formula	case	theory	remark	one third of the trace of the 17O hyperfine tensor A, atom with the most spin, charge state -1 [MHz]
interstitial O atom in the vicinity of the a-Al2O3/a-SiO2 interface	5.5 Å from interface 2 in a-Al2O3, bonded to 1 O for q = +2 and to 2 Al for q = -2	HSE06 hybrid DFT	one site in one model; the defect moves or rebonds away from this site; its depth differs with its charge; this method missed its lab check	-51.5